DFT results

Formula & System & Functional & Remark & FS energy vs. lone neutral passivated center and H$_2$(g) [eV] \\
\hline
As dangling bond (back-bonded to two Ga) near the Al$_2$O$_3$/As-terminated GaAs(001) interface & 0.7 Å into the GaAs from interface 1, the upper As-terminated (001) face of GaAs against Al2O3, total charge 0, reaction: As-H + H′2 → As-H′ + HH′ & HSE06 hybrid DFT & one path at one site in one model; an end point may not be fully relaxed; not checked against measurements & 0.38 \\